compound & space group & system & theory & remark & surface energy [J/m²] \\
\hline
Hf3CN & R3m & (01-15) surface & DFT-PBEsol & - & 1.9 \\
Mg5Zn2Se7 & P3m1, trigonal & (10-14) surface & r2SCAN+rVV10 & may be polar & 0.6 \\
LaAlO3 & Imma, orthorhombic & (130) surface & DFT (r2SCAN) & - & 1.6 \\
ScZrTi & P-6m2, hexagonal & (11-20) surface & r2SCAN+rVV10 & - & 1.8 \\
KLiMgSiS4 & I-4, tetragonal & (101) surface & r2SCAN+rVV10 & perhaps lowered by a distortion & 0.5 \\
NaAgIn2Se4 & P2/c, monoclinic & (111) surface & r2SCAN+rVV10 & - & 0.5 \\
NdYO2(O2) & Cm, monoclinic & (201) surface & DFT (r2SCAN) & - & 1.0 \\
Cu9Zn7Ga2 & P-31m, trigonal & (11-20) surface & DFT (r2SCAN) & - & 1.3 \\